First-principles data

Q: What does DFT (PBEsol) give for WIr3Ni4 (space group I4/mmm) (on the lattice of WCo3Ni4)?
A: The average DOS within approximately ±0.2 eV of the Fermi level is 0.861 states/eV per atom.

Task: estimate the DFT (r2SCAN) result for Rh5Co (space group P-3m1) (+0.5% biaxial strain in the (0001) plane).
Answer: average DOS within approximately ±0.2 eV of the Fermi level 1.192 states/eV per atom, near-E_F spin polarization -13.80 % and maximum atom-resolved spin moment 2.178 μB

Task: estimate the OFR2 result for Hf₃Mn₂Ag (space group P4/mmm) (at 10 GPa).
Answer: average DOS within approximately ±0.2 eV of the Fermi level 0.665 states/eV per atom

Q: What does hybrid DFT (HSE06) give for Mn₅CoNi (space group R3m) (+2% biaxial strain in the (0001) plane, other dimensions held)?
A: The average DOS within approximately ±0.2 eV of the Fermi level is 0.780 states/eV per atom, the strain-induced change in total energy is 17.32 meV/atom and the mean in-plane stress σ_∥ (positive = tensile) is 13.20 GPa.

Task: estimate the mTASK result for SrFe2Se6 (space group P-31m).
Answer: average DOS within approximately ±0.2 eV of the Fermi level 0.351 states/eV per atom, near-E_F spin polarization -43.19 % and maximum atom-resolved spin moment 2.856 μB

Q: What does DFT (PBEsol) give for Fe2Rh3Pt2Ni (space group Pmm2) (remark: doubtful)?
A: The average DOS within approximately ±0.2 eV of the Fermi level is 1.399 states/eV per atom.

Task: estimate the r²SCAN+rVV10 result for VPt (space group Pm3̄m) (on the lattice of TiPt).
Answer: average DOS within approximately ±0.2 eV of the Fermi level 1.246 states/eV per atom, ⟨v_F⟩ 3.080 10⁵ m/s, near-E_F spin polarization 49.27 % and maximum atom-resolved spin moment 2.155 μB

Task: estimate the LAK result for Hf₂AuAl (space group I4/mmm).
Answer: average DOS within approximately ±0.2 eV of the Fermi level 0.792 states/eV per atom and ⟨v_F⟩ 4.221 10⁵ m/s

Q: What does DFT (r2SCAN) give for Zr₂MnZn (space group P4/mmm) (at 7.5 GPa)?
A: The average DOS within approximately ±0.2 eV of the Fermi level is 0.700 states/eV per atom and the ⟨v_F⟩ is 3.596 10⁵ m/s.

Task: estimate the r²SCAN+D3(BJ)-ATM result for Ba2Pt2Pd2As3 (space group I-4m2) (on the lattice of Ba2Pt2Pd2P3) (remark: doubtful).
Answer: average DOS within approximately ±0.2 eV of the Fermi level 0.348 states/eV per atom

Task: estimate the TASK result for Cr₃Ge (space group Fm3̄m) (+1% biaxial strain in the (111) plane, other dimensions held).
Answer: average DOS within approximately ±0.2 eV of the Fermi level 0.714 states/eV per atom, ⟨v_F⟩ 3.073 10⁵ m/s, near-E_F spin polarization 29.66 % and maximum atom-resolved spin moment 3.307 μB

Q: What does MS-PBEl give for MoCrIr₆ (space group P4/mmm) (-1.5% uniaxial strain along [100])?
A: The average DOS within approximately ±0.2 eV of the Fermi level is 0.571 states/eV per atom, the near-E_F spin polarization is 39.38 % and the maximum atom-resolved spin moment is 2.296 μB.

Task: estimate the DFT (r2SCAN) result for WInO₄ (space group Cmmm).
Answer: average DOS within approximately ±0.2 eV of the Fermi level 0.183 states/eV per atom

Q: What does r²SCAN+SOC give for Ti₂Rh (space group I4/mmm) (at 7.5 GPa)?
A: The average DOS within approximately ±0.2 eV of the Fermi level is 0.391 states/eV per atom and the ⟨v_F⟩ is 4.794 10⁵ m/s.

Task: estimate the OFR2 result for L21 ZrCo₂Al.
Answer: average DOS within approximately ±0.2 eV of the Fermi level 0.356 states/eV per atom, ⟨v_F⟩ 3.851 10⁵ m/s, near-E_F spin polarization 97.86 % and maximum atom-resolved spin moment 0.661 μB

Task: estimate the DFT-LDA result for Mg₄Pt₂GaPb (space group P6̄m2) (on the lattice of Mg4Pt2GaGe).
Answer: average DOS within approximately ±0.2 eV of the Fermi level 0.162 states/eV per atom

Q: What does WC give for AgTl₅ (space group P4/mmm) (on the lattice of AgIn5)?
A: The average DOS within approximately ±0.2 eV of the Fermi level is 0.437 states/eV per atom.

Task: estimate the vdW-DF-C09 result for nickel digermanide (space group C2/m) (+3% uniaxial strain along [100], other dimensions held).
Answer: average DOS within approximately ±0.2 eV of the Fermi level 0.351 states/eV per atom

Task: estimate the hybrid DFT (HSE06) result for Zr6CuBi2 (space group P-62m).
Answer: average DOS within approximately ±0.2 eV of the Fermi level 0.608 states/eV per atom

Task: estimate the DFT (r2SCAN) result for VMnGa (space group I4mm).
Answer: average DOS within approximately ±0.2 eV of the Fermi level 0.971 states/eV per atom and ⟨v_F⟩ 2.359 10⁵ m/s

Q: What does DFT (r2SCAN) give for IrPt₄Ag₃ (space group P3m1)?
A: The average DOS within approximately ±0.2 eV of the Fermi level is 0.974 states/eV per atom and the near-E_F spin polarization is -0.62 %.

Q: What does AM05 give for Y₃PSb₂ (space group P3̄m1) (+1.5% biaxial strain in the (0001) plane)?
A: The average DOS within approximately ±0.2 eV of the Fermi level is 0.173 states/eV per atom, the strain-induced change in total energy is 4.039 meV/atom and the mean in-plane stress σ_∥ (positive = tensile) is 1.586 GPa.

Q: What does TM give for NbPt₃ (space group Pm3̄m)?
A: The average DOS within approximately ±0.2 eV of the Fermi level is 1.359 states/eV per atom and the ⟨v_F⟩ is 2.511 10⁵ m/s.

Task: estimate the DFT (r2SCAN) result for chrome carbide (space group Cmcm).
Answer: average DOS within approximately ±0.2 eV of the Fermi level 0.673 states/eV per atom